Calculated properties

HSE06-D3(BJ)//r²SCAN+rVV10 predicts that methoxo(methyl)bis(methylcyclopentadienyl)hafnium adsorbed on a full inhibitor layer of acetylacetone (enol) (bound by Hacac + OH* → C5H7O2* + H2O; 3.3 per nm²), less one molecule per cell, on non-crystalline HfO2 with 6.7 surface OH groups per square nanometer (cell footprint 1.19 nm²) (remark: not checked against measurements; one patch of a glass that a learned potential made) has a molecular adsorption energy (negative if bound) of -0.93 eV.
rev-vdW-DF2//r²SCAN+rVV10 predicts that bis(ethylcyclopentadienyl)ruthenium adsorbed on a full inhibitor layer of iodoethane (bound by EtI → C2H4* + I* + ½ H2; 2.5 per nm²) on bare Ru(0001) slab (cell footprint 1.57 nm²) (remark: not checked against measurements) has a molecular adsorption energy (negative if bound) of -0.80 eV.
optB88-vdW//r²SCAN+rVV10 predicts that HfCl4 adsorbed on bare NiSi(010), in the setting Pnma, whose b is the shortest axis (1.13 nm² cell) (remark: not checked against measurements; includes a rearrangement of the surface; the slab has a lower form) has a molecular adsorption energy (negative if bound) of -1.62 eV.
r²SCAN+rVV10 gives MoCl5 adsorbed on a full inhibitor layer of butanal (bound by butanal → C4H7O* + ½ H2; 5.9 per nm²) on bare Mo(110) slab (cell footprint 1.54 nm²) (remark: not checked against measurements; it binds more strongly between the inhibitors; the adsorbed precursor is ionized, so this holds only at about one per cell) a molecular adsorption energy (negative if bound) of -1.69 eV.
r²SCAN+rVV10 gives MoCl5 adsorbed on a full inhibitor layer of 3-hexyne (bound by hexyne → C6H9* + ½ H2; 2.7 per nm²), less one molecule per cell, on bare Cu(111) (1.48 nm² cell) (remark: not checked against measurements; the inhibitors move aside, over an unknown barrier) a molecular adsorption energy (negative if bound) of -3.73 eV.
HSE06-D3(BJ)//r²SCAN+rVV10 predicts that tricarbonyl(trimethylenemethane)ruthenium adsorbed on a full inhibitor layer of (dimethylamino)trimethylsilane (bound by SiMe3(NMe2) + H* → SiC3H9* + C2H7N; 2.0 per nm²) on β-Si3N4(0001) with 6.0 OH and 6.0 NH per nm² (1.50 nm² cell) (remark: not checked against measurements; the slab has a lower form) has a molecular adsorption energy (negative if bound) of -0.47 eV.
optB88-vdW//r²SCAN+rVV10 predicts that Mo(CO)6 adsorbed on a full inhibitor layer of hexanethiol (bound by HexSH → C6H13S* + ½ H2; 6.1 per nm²) on bare W(110) slab (cell footprint 1.48 nm²) (remark: not checked against measurements) has a molecular adsorption energy (negative if bound) of -0.34 eV.
optB88-vdW//r²SCAN+rVV10 predicts that tricarbonyl(trimethylenemethane)ruthenium adsorbed on a full inhibitor layer of butanethiol (bound by BuSH + OH* → C4H9S* + H2O; 3.8 per nm²) on disordered RuO2/Ru(0001) with 3.8 OH nm⁻², a stand-in for ruthenium's native oxide (cell footprint 1.57 nm²) (remark: not checked against measurements; its electronic state is in doubt; one patch of a glass that a learned potential made) has a molecular adsorption energy (negative if bound) of -0.79 eV.